Computed values

PBEsol gives a film with its surfaces parallel to the (110) planes of La2Sc (~10 Å thick, outermost La replaced by Ag) a density of states within about 0.2 eV of the Fermi level of 1.267 states/eV per atom.
MACE-MPA-0 (machine-learned potential) predicts that the CoNiCu3 (11-20) surface (space group No. 160) (film thickness 3.7 Å) has a surface energy of 1.9 J/m².
mBEEF predicts that HfTiNiSi3 (space group No. 38) (remark: doubtful: it includes the strain energy of another functional's geometry) has a formation energy of -0.4 eV per atom.
PET-OMAD-S (machine-learned potential) predicts that Ba4Zn2In (space group No. 166) has an elastic constant C44 of 10.07 GPa, a Poisson's ratio (Hill average) of 0.259, a longitudinal speed of sound in a polycrystal of 2.390 km/s, a transverse speed of sound in a polycrystal of 1.363 km/s and an elastic Debye temperature of 133.9 K.
SCAN+rVV10 predicts that TaNbP4 (space group P-1) (remark: doubtful: it includes the strain energy of another functional's geometry) has a formation energy of -0.7 eV per atom.
optB88-vdW predicts that a neutral Zn vacancy (site 2 of 8) in Zn2SeTe (space group R3m) (48-atom cell, from the pure elements) (remark: doubtful: it includes the strain energy of another functional's geometry) has a formation energy of 2.5 eV.
r2SCAN predicts that the SrRh2 (10-10) surface (space group No. 194) (film thickness 4.7 Å) has a mean distance to the nearest neighbour of 2.727 Å, a distance between the film's outermost nuclei of 3.707 Å and a shortest distance between two atoms of 2.449 Å.
PBEsol gives a neutral Pt vacancy defect (site 2 of 3) in Ca2Pt4ZnSn3 (space group No. 115) (30-atom cell, chemical potentials of the pure elements) a formation energy of 0.7 eV.
PBEsol gives the (001) surface of La3Pt4Ge2 (space group C2/m) (16.5 Å film) a density of states within about 0.2 eV of the Fermi level of 0.657 states/eV per atom.
MS2 predicts that Ba2Ga3Si (space group No. 187) has a density of states within about 0.4 eV of the Fermi level of 0.557 states/eV per atom.
PET-OMat-S (machine-learned potential) gives Ru3Pt5 (space group No. 123) (remark: without LO-TO splitting) a highest zone-center phonon of 204 cm⁻¹.
PBEsol gives Cd2HgSeTe2 (space group No. 36) a bulk modulus of 44 GPa.
r2SCAN predicts that a neutral Se vacancy defect in Hf6FeSe2 (space group No. 157) (27-atom cell, chemical potentials of the pure elements) has a formation energy of 4.2 eV.
HSE06 gives the Cs2NiCl5 (100) surface (space group No. 107) (film thickness 7.2 Å) a mean distance to the nearest neighbour of 2.548 Å, a distance between the film's outermost nuclei of 6.491 Å and a shortest distance between two atoms of 2.196 Å.
PBEsol gives a Mn dopant on an Ir site in La2IrGe3 (space group No. 69) (1-in-4 replacement) a substitution energy of 1.5 eV.
r2SCAN gives Hf4Pt4Zn3Cd (space group P-1) a volume of 17 Å³ per atom.